Simulation summary

Compound, Space group, System, Method, Remark, Result
ordered Mg0.25Cd0.625Zn0.125S, Cm, "neutral antisite zinc on the cadmium sublattice (site 1 of 5), 32-atom supercell, elemental reference states", WC, doubtful: it includes the strain energy of another functional's geometry, E_f -0.18 eV
CaLaSi2, Cmcm, "(001) surface, 6.6 Å film", HSE06, -, work function Φ 3.49 eV
NaPd3Ge2, Imma, -, r2SCAN+SOC, -, mean density of states in a window of roughly ±0.4 eV centred on EF 0.241 states/eV per atom
CaLaFe2O6, Pmn21, "yttrium incorporated on the lanthanum sublattice, 1/4 substitution", r²SCAN, -, energy of substitution 0.12 eV
Ti6CoSe2, P-62m, -, PBEsol, -, average volume per atom 15.0 Å3/atom
(10-10)-oriented FeCo5 surface, P-3m1, 6.8-Å-thick slab, HSE06, "doubtful: the cells may differ in a second way, such as a distortion that only some of them made, so their differences needn't come from the stated change", work function Φ 4.85 eV
MgSc4AgZn2, R-3m, "mercury incorporated on the silver sublattice, Hg doping level: 25%", r2SCAN-L, -, mean density of states in a window of roughly ±0.4 eV centred on EF 0.870 states/eV per atom
Cu2CdGeSe2Te2, Fmm2, "arsenic incorporated on the tellurium sublattice, 1/8 substitution", HSE06, -, energy of substitution 1.06 eV
(11-20)-oriented TaTi2C3 surface, P-3m1, 9.2-Å-thick slab, r2SCAN+SOC, -, work function Φ 3.93 eV
Ba2SiS4 (barium thiosilicate), P21/m, "neutral barium vacancy (8-fold site), supercell size: 28 atoms", HSE06, "doubtful: the moment doesn't fit the electron count, so bands are partly filled on this k-mesh", calculated maximum gap around the Fermi energy 3.583 eV; calculated HOMO-LUMO energy gap ΔEHL 0.000 eV; total magnetic moment per cell 1 Bohr magnetons; maximum spin magnetic moment on a single atom 0.224 Bohr magnetons
CaLaRh2, P4/mmm, "neutral Ca vacancy, 32-atom cell", r²SCAN, -, average outward displacement of the defect's nearest neighbors -0.070 Å; maximum atomic displacement in the host lattice 0.366 Å
MgLa2Sn8, P4/mmm, "neutral hydrogen interstitial defect, supercell size: 33 atoms", HSE06, -, mean density of states in a window of roughly ±0.4 eV centred on EF 0.437 states/eV per atom
SrLa2HfO6, R3, "sulfur incorporated on the oxygen sublattice (next to 1 Hf, 2 La and 1 Sr), 1/18 substitution", r2SCAN+D3(BJ)-ATM, doubtful: it includes the strain energy of another functional's geometry, energy of substitution 2.97 eV
FeNiMn12Pd2, Amm2, -, PBEsol, doubtful, average nearest-neighbor distance around Ni (CN = 12) 2.514 Å
Mg2Pd3Sn, P-3m1, "(11-20) surface, 11.3 Å film", HSE06, -, calculated VBM–CBM gap 0.00 eV
EuPdGe3, I4mm, -, r²SCAN, -, average volume per atom 20.1 Å3/atom
Y2Pd2Cu3, C2/m, -, SG4, doubtful: it includes the strain energy of another functional's geometry, enthalpy of formation -0.47 eV/atom
CdAlSbSe, R3m, -, r²SCAN, -, unit-cell parameter a 4.350 Å; lattice parameter c 21.24 Å
CaHfN2, R-3m, "cadmium incorporated on the calcium sublattice, 1/16 substitution", PET-OMat-S+D3(BJ) (machine-learned potential), -, energy of substitution 3.23 eV
PdNi2RhO6, R3, -, r²SCAN, -, magnetization M 0.30 μ_B/atom
alpha-silicon nitride, P31c, "magnesium incorporated on the silicon sublattice (site 1 of 2), 1/12 substitution", LDA, "doubtful: the moment doesn't fit the electron count, so bands are partly filled on this k-mesh", total magnetic moment per cell 1.775 Bohr magnetons; maximum spin magnetic moment on a single atom 0.359 Bohr magnetons
Tl2ZrBr6, C2/m, "zinc incorporated on the thallium sublattice, 1/8 substitution", r2SCAN+rVV10, -, total magnetic moment per cell 1 Bohr magnetons; maximum spin magnetic moment on a single atom 0.515 Bohr magnetons
Ni7GaP2, I4/mmm, -, r²SCAN, -, unit-cell parameter a 3.606 Å; lattice parameter c 17.54 Å
Ba2AgAuPb12, I4/mmm, -, PBEsol, -, mean density of states in a window of roughly ±0.4 eV centred on EF 0.403 states/eV per atom; excess enthalpy over a mechanical mixture of P4/mmm BaAgPb6 and P4/mmm BaAuPb6 -0.484 meV/atom
ordered Mg0.5Zn2.5BN3, I4/mmm, -, r²SCAN, -, density ρ 5.219 g/cm^3; ⟨dNN⟩ 1.731 Å; unit-cell parameter a 4.313 Å; lattice parameter c 15.63 Å; average nearest-neighbor distance around Mg (CN = 4) 2.156 Å; average nearest-neighbor distance around Zn (CN = 4) 2.163 Å
MgY2Au, P4/mmm, -, PBEsol, -, average volume per atom 24.1 Å3/atom
α-bismuth, -, "cadmium on a lattice site, 1/32 substitution", PBEsol, -, mean density of states in a window of roughly ±0.4 eV centred on EF 0.356 states/eV per atom
(101)-oriented Ti2Co2Pd surface, P4/mbm, 9.3-Å-thick slab, HSE06, -, work function Φ 3.83 eV
Y5Sc4Rh4, I4/m, "(101) surface, 7.8 Å film", HSE06, doubtful: it includes the strain energy of another functional's geometry, surface energy 1.01 J m-2
MnNiSTe, R3m, "neutral Ni-on-S antisite, 28-atom cell", HSE06, doubtful, total magnetic moment per cell 23.11 Bohr magnetons; maximum spin magnetic moment on a single atom 4.358 Bohr magnetons
NiAs-type AlP, P63/mmc, "As substituting for Al, 1 in 18", WC, doubtful: it includes the strain energy of another functional's geometry, energy of substitution 1.49 eV
In2SbBi, I-42d, "neutral In-on-Bi antisite, 32-atom cell", HSE06, -, calculated HOMO-LUMO energy gap ΔEHL 0.000 eV